Calculated properties

Task: estimate the r2SCAN+U, of the electrons alone, at long wavelengths result for WO₃ (tungsten trioxide) (P6₃/m, #176).
Answer: linear birefringence 0.100 and n 1.846
When WO3 (P21/c) is measured, the size of the birefringence is 0.42 (single crystal, 298 K, maximum birefringence, modified Chaulnes method) and the refractive index is 2.3.

Task: estimate the B3LYP, of the electrons alone, at long wavelengths result for NaLiMgAlBTe₅ (C222₁, #20).
Answer: linear birefringence 0.083 and n 2.353

Task: estimate the r2SCANh, of the electrons alone, at long wavelengths result for CaGa₄O₇ (C2/c, #15).
Answer: linear birefringence 0.040 and n 1.740

Task: estimate the r2SCAN, of the electrons alone, at long wavelengths result for InGe₂P (Cm, #8).
Answer: linear birefringence 0.135 and n 3.609

Q: What does r2SCAN0, of the electrons alone, at long wavelengths give for Rb₃ReO₅ (P4̄2₁m, #113)?
A: The linear birefringence is 0.072 and the n is 1.653.

Task: estimate the r2SCAN, of the electrons alone, at long wavelengths result for Li₂SrCa₂Ge₂Te₄Se₂ (R3̄m, #166).
Answer: linear birefringence 0.499 and n 3.018

Q: What does HSEsol, of the electrons alone, at long wavelengths give for Li₂Ti₃Pt₂AuIn₃ (I4̄m2, #119)?
A: The linear birefringence is 0.042 and the n is 4.373.

Task: estimate the HSE06, of the electrons alone, at long wavelengths result for Cs₂Al₂GeTeO₉ (P2₁/m, #11).
Answer: linear birefringence 0.025 and n 1.695

Q: What does HSEsol, of the electrons alone, at long wavelengths give for CsLuCdSe3 (Cmcm)?
A: The linear birefringence is 0.313 and the n is 2.246.

Q: What does HSE06+D3, of the electrons alone, at long wavelengths give for AuBTe₂ (I4̄2d, #122)?
A: The linear birefringence is 0.101 and the n is 3.453.

Task: estimate the HSE06, on the structure from r2SCAN, of the electrons alone, at long wavelengths result for pyrochlore gadolinium pyrogermanate.
Answer: linear birefringence 0.000 and n 2.014
In the lab, Gd2Ge2O7 (phase not stated) shows a refractive index of 1.922.

Task: estimate the r2SCAN, of the electrons alone, at long wavelengths result for layered perovskite lanthanum dititanate (P2₁, #4).
Answer: linear birefringence 0.110 and n 2.273